formula, space group, system, method, remark, E_surf [J/m^2]
Hf2AlSi2 (hafnium aluminum silicide), "Immm, No. 71", "(100) facet, 5.7 Å film", LDA, doubtful: it includes the strain energy of another functional's geometry, 2.15
La2InGa, Fm-3m, "(110) surface, 10.8 Å film", HSE12, doubtful: it includes the strain energy of another functional's geometry, 0.88
Pt7Ag2, P-31m, "(0001) surface, 20.7 Å film", PET-MAD-S 1.6 (machine-learned potential), -, 1.42
Ni-Cu-Al compound Ni4CuAl3, "P4/mmm, No. 123", "(110) facet, 10.2 Å film", mBEEF, doubtful: it includes the strain energy of another functional's geometry, 1.80
Pd-Au-In compound PdAuIn2, "P-3m1, No. 164", "(10-10) facet, 14.5 Å film", r²SCAN, -, 0.76
SrCoNiP2, I-4m2, "(100) surface, 3.8 Å film", HSE, doubtful: it includes the strain energy of another functional's geometry, 0.98
Y-Fe-Ga compound Y3Fe4Ga4, "I-43m, No. 217", "(001) facet, 7.3 Å film", PET-OMat-S (machine-learned potential), -, 1.43
Ti5MnPt6, Immm, "(001) surface, 11.8 Å film", SevenNet-0 (machine-learned potential), -, 1.38
WCr, Imma, "(001) surface, 17.0 Å film", r²SCAN, -, 3.38
YWC2 (yttrium tungsten carbide), "Pnma, No. 62", "(110) facet, 7.2 Å film", WC, doubtful: it includes the strain energy of another functional's geometry, 2.69
Mo2Ru5, R-3m, "(10-11) surface, 9.3 Å film", r²SCAN, -, 2.76
Zr-Au-Al compound ZrAuAl2, "Cmcm, No. 63", "(001) facet, 13.4 Å film", GGA-PBEsol, -, 1.79
double perovskite La2O6TiZn, -, "(010) facet, 5.6 Å film", GGA-PBEsol, -, 1.01
YRh4Ga2Al, R-3m, "(10-10) surface, 6.2 Å film", MACE-MPA-0 (machine-learned potential), -, 1.57
Ca-Mg-Al compound CaMgAl, "P-62m, No. 189", "(10-10) facet, 20.3 Å film", LDA, doubtful: it includes the strain energy of another functional's geometry, 0.99
Mo2CrRuN4, P-3m1, "(10-10) surface, 4.9 Å film", r²SCAN, doubtful: the reference from which the result counts may be unsound, 1.40
Au-In compound AuIn, "Cmcm, No. 63", "(001) facet, 10.7 Å film", r²SCAN, -, 0.83
C2GaGeHf4, "P-6m2, No. 187", "(11-20) facet, 4.9 Å film", HSE, doubtful: it includes the strain energy of another functional's geometry, 2.42
AgCd2GaSe4 (silver cadmium gallium selenide), "Cm, No. 8", "(010) facet, 10.4 Å film", r²SCAN, -, 0.26
MoN2 (molybdenum nitride), "P-6m2, No. 187", "(11-20) facet, 8.7 Å film", vdW-DF3-opt1, doubtful: it includes the strain energy of another functional's geometry, 3.46
Hf2Ru6C (hafnium ruthenium carbide), "Fm-3m, No. 225", "(111) facet, 4.6 Å film", HSE, doubtful: it includes the strain energy of another functional's geometry, 2.75
Ir-Ni compound Ir3Ni, "P-6m2, No. 187", "(11-20) facet, 4.0 Å film", r²SCAN, -, 2.90
CuInS2 (copper indium sulfide), "Pna2_1, No. 33", "(010) facet, 15.5 Å film", r²SCAN+D3(BJ), -, 0.67
Sr-Ni compound Sr2Ni3, "P-3m1, No. 164", "(10-10) facet, 7.0 Å film", HSE, doubtful: it includes the strain energy of another functional's geometry, 0.70
Ni-Cu compound Ni2Cu13, "P-1, No. 2", "(010) facet, 10.7 Å film", vdW-DF2, doubtful: it includes the strain energy of another functional's geometry, 1.35
BaCF, C2/m, "(010) surface, 8.7 Å film", GGA-PBEsol, doubtful: the cell isn't fully relaxed, 0.52
Sr2SnSb2 (strontium tin antimonide), "P4/mbm, No. 127", "(100) facet, 12.3 Å film", r²SCAN+SOC, -, 0.34
Ag2PdSnF8 (silver palladium tin fluoride), "P-1, No. 2", "(110) facet, 11.2 Å film", vdW-DF2, doubtful: it includes the strain energy of another functional's geometry, 0.15
Ba-Ca compound BaCa6, "R-3, No. 148", "(10-10) facet, 9.5 Å film", AM05, -, 0.66
Au-In-Sn-Bi compound AuIn2SnBi, "P3m1, No. 156", "(11-20) facet, 9.0 Å film", TM, doubtful: it includes the strain energy of another functional's geometry, 0.66
LaCu3P2 (lanthanum copper phosphide), "C2/m, No. 12", "(100) facet, 13.2 Å film", MACE-MPA-0 (machine-learned potential), -, 1.29
Zr-Pt-Pd compound Zr6PtPd, "I4/mmm, No. 139", "(100) facet, 11.7 Å film", HSE12s, doubtful: it includes the strain energy of another functional's geometry, 1.65